Crystal & System & Method & Closest F-Ni separation at the solute atom [Å] & V$_{Vor}$(F solute) [Å3] \\
\hline
interstitial F at the Σ3 (111)[1-10] symmetric tilt grain boundary in CsCl-type NiAl & most stable site, one solute atom per 0.57 nm² & r2SCAN & 2.17 & 13.3 \\